compound; space group; case; functional; remark; result
MgSiN2; P3m1; (11-20) surface, 10.8 Å film; HSE06@PBE; -; VBM depth below vacuum 5.49 eV
GeSSe; P3m1; neutral S vacancy (site 2 of 2), 24-atom cell; PBE+D3(BJ); -; "total spin moment ms of the cell 0.083 μB; highest spin moment of any atom 0.012 μB"
brucite MgH2O2; -; free-standing 2D crystal, layer count 2; PBE+rVV10L; -; VBM depth below vacuum 4.47 eV
Ga2In3As5; Cm, no. 8; neutral As vacancy (site 4 of 5), 40-atom simulation cell, with respect to the elemental phases; DFT-LDA; doubtful: it includes the strain energy of another functional's geometry; defect formation energy 2.70 eV
Bi3Te2Se; P3m1, no. 156; P replacing Se (site 1 of 2), substitution level 1/6; DFT-LDA; doubtful: it includes the strain energy of another functional's geometry; energy of substitution 1.26 eV
Cd2Mg3Zn5Te10; Pm, no. 6; -; PET-OMat-S (machine-learned potential); -; volume per atom 32.4 Å^3/atom
rutile tin(IV) oxide; -; neutral interstitial Li atom, 24-atom supercell, Sn-rich conditions; SevenNet-0+D3(BJ) (machine-learned potential); -; defect formation energy -1.13 eV
γ-copper monobromide; F-43m, no. 216; (1 1 0) facet, film 3.9 angstroms in thickness; GGA-PBEsol; -; VBM depth below vacuum 4.66 eV
Ti3O; P-31c, no. 163; neutral Ti vacancy, 48-atom supercell, Ti-rich conditions; r²SCAN; -; defect formation energy 3.00 eV
Ag7Cu6Al; Pm, no. 6; neutral Cu vacancy (site 6 of 6), 28-atom simulation cell, with respect to the elemental phases; MACE-MPA-0 (machine-learned potential); -; defect formation energy 0.59 eV
cobalt monoboride (CoB); Cmcm, no. 63; -; GGA-PBEsol; -; E_form -0.46 eV atom⁻¹
hexagonal gadolinium trichloride; -; -; LAK; -; highest spin moment of any atom 6.717 μB
Sn3Ge4Si3; Cm, no. 8; -; LAK; -; computed band gap Eg 0.59 eV
In2ScAlN4; Cm, no. 8; (0 1 0) facet, film 6.9 angstroms in thickness; HSEsol; -; electron affinity χ 3.36 eV
nickel (Ni); -; (111)-cut slab, with a thickness of about 10 Å; DFT-LDA; -; "density of states within about 0.2 eV of the Fermi energy 1.891 states/eV per atom; DOS spin polarization near EF -80.49 %; highest spin moment of any atom 0.660 μB"
L12 Pd3Pt; Pm-3m, no. 221; -; SevenNet-0 (machine-learned potential); -; volume per atom 15.5 Å^3/atom
GaAlO3; R3c; (11-20) surface, 4.9 Å film; PBE+D3(BJ); doubtful: it includes the strain energy of another functional's geometry; surface energy σ 1.89 J m⁻²
Ge2SbAlSe5; P3m1, no. 156; free-standing 2D crystal, 1 monolayer; rev-vdW-DF2; doubtful; VBM depth below vacuum 4.96 eV
tetragonal strontium acetylide; -; (1 1 0) facet, film 11.6 angstroms in thickness; GGA-PBE; -; VBM depth below vacuum 4.62 eV
LaTh3Zn2; Fmm2; (110) surface, 7.3 Å film; r²SCAN; -; surface energy σ 1.14 J m⁻²
Sb2AsS2; C2/m, no. 12; (1 1 0) facet, film 14.7 angstroms in thickness; GGA-PBEsol; -; electron affinity χ 4.84 eV
TiW2; Fmmm, no. 69; (1 0 0) facet, film 7.8 angstroms in thickness; GGA-PBE; -; work function Φ 3.91 eV
Ba2LaNbO6; C2/m, no. 12; (0 1 0) facet, film 12.3 angstroms in thickness; GGA-PBEsol; doubtful: it includes the strain energy of another functional's geometry; surface energy σ 1.09 J m⁻²
YNi2B2C; I4/mmm; Au substituting for Ni, 10% Au; GGA-PBEsol; -; "cell length a 3.528 Å; lattice constant c 10.46 Å; mean dopant–neighbour distance over the 4 closest atoms 2.230 Å; atomic volume change ΔΩ/Ω0 2.701 %"
δ-AuSn; -; (10-10) facet, film 7.6 angstroms in thickness; GGA-PBE; -; "average nearest-neighbour interatomic distance 2.830 Å; slab thickness between the outermost nuclei 5.861 Å; min. internuclear distance 2.828 Å"
SnGeSi2O8; Cmm2, no. 35; -; PBEsol0; -; "computed widest gap in the density of states around EF 5.186 eV; computed energy gap between occupied and unoccupied states 5.186 eV"
Li3LaBi2; -; (10-10)-cut slab, approx. thickness 12 Å, In instead of the outermost Li; LDA (VWN); -; density of states within about 0.2 eV of the Fermi energy 0.357 states/eV per atom
phenacite-type trigermanium tetranitride; -; O replacing N (site 2 of 2), substitution level 1/16; mBJ; -; "computed widest gap in the density of states around EF 2.990 eV; computed energy gap between occupied and unoccupied states 0.000 eV"
Mg2Hg2ZnTe5; Cm, no. 8; neutral Mg interstitial, 30-atom simulation cell, with respect to the elemental phases; GGA-PBEsol; -; defect formation energy -0.40 eV
Ta2NbN3; P-62m, no. 189; (10-10) facet, film 4.5 angstroms in thickness; optB88-vdW; -; density of states within about 0.2 eV of the Fermi energy 1.014 states/eV per atom
hafnium dioxide (HfO2); P4_2/nmc, no. 137; (1 0 0) facet, film 3.6 angstroms in thickness; r2SCAN+D3(BJ)-ATM; -; surface energy σ 1.23 J m⁻²
cubic perovskite caesium magnesium fluoride; -; -; GGA-PBEsol; -; static dielectric constant 7.4